Calculated properties

[DFT (r2SCAN)] Y2HfO3 (I4/mmm): heat of formation = -2.69 eV/atom
[DFT (PBEsol)] Ba2CuNiGe6 (Amm2): heat of formation = -0.48 eV/atom
[DFT (PBEsol)] Y3GeTe2 (P-3m1): heat of formation = -1.31 eV/atom
[hybrid DFT (HSE06)] K2Zn2AsSb (P-6m2): heat of formation = -0.49 eV/atom
[DFT (PBEsol)] LaCeY6Ag4 (I4/mmm): heat of formation = -0.18 eV/atom
[rSCAN] Au4AgSn3 (Pmm2) (remark: doubtful: it includes the strain energy of another functional's geometry): heat of formation = -0.08 eV/atom
[hybrid DFT (HSE06)] Co2GaGe2 (P-3m1): heat of formation = 0.02 eV/atom
[DFT (PBEsol)] LaY2Cd (P4/mmm): heat of formation = -0.17 eV/atom